First-principles data

Q: What does r²SCAN give for Gd₂RuO₅ (P4₂/m) (remark: the magnetic order is undecided)?
A: The largest local moment is 6.83 μ_B, the magnetisation μ_0M is 0.00 T and the energy of the lowest non-ferromagnetic order relative to the ferromagnetic state is -11 meV per magnetic atom.

Q: What does r²SCAN+rVV10 give for Co2RhSb3 (P63/mcm)?
A: The largest local moment is 0.57 μ_B, the magnetisation μ_0M is 0.00 T, the modulus of the electron spin polarization P(E_F) is 0.00 % and the energy of the lowest non-ferromagnetic order relative to the ferromagnetic state is -47 meV per magnetic atom.